Computed values

Co-doped Σ19(331)[1-10] symmetric tilt GB of fcc Cu, A = 1.11 nm² per solute by DFT-r2SCAN (remark: only its sign was checked against measurements) => free-surface minus interface segregation energy per solute atom (Rice-Wang, negative = embrittling), with the most stable site on either fracture surface -0.01 eV, solute-induced change in work of separation, with the solute at its most stable site on either fracture surface 0.00 J/m²
Mg at the Σ9 (221)[1-10] symmetric tilt grain boundary in bcc Mo, one solute atom per 0.89 nm² by RPBE (remark: only its sign in r2SCAN was checked against measurements) => Rice-Wang embrittlement energy per solute atom, signed negative for embrittlers and positive for cohesion enhancers, solute not redistributed after cleavage -0.46 eV
Si in hcp Ru at the symmetric tilt grain boundary with boundary plane (11-21) and rotation axis [1-100], A = 0.84 nm² per solute by RPBE (remark: only its sign in r2SCAN was checked against measurements) => free-surface minus interface segregation energy per solute atom (Rice-Wang, negative = embrittling), with the most stable site on either fracture surface -1.06 eV